DFT results

According to DFT-PBEsol, La2Cu3Ga (space group Fmmm) has a ΔE_f of -0.27 eV atom⁻¹.
According to hybrid DFT (HSE06), FePt₃Cu₂ intermetallic (space group No. 65) (remark: doubtful: it includes the strain energy of another functional's geometry) has a ΔE_f of -0.36 eV atom⁻¹.
According to DFT-PBEsol, S1 Se2 Sn2 Te1 (space group No. 44) has a ΔE_f of -0.30 eV atom⁻¹.
According to DFT (LDA), CuAuBi₂Te₆ (copper gold bismuth telluride) (space group No. 8) (remark: doubtful: it includes the strain energy of another functional's geometry) has a ΔE_f of -0.01 eV atom⁻¹.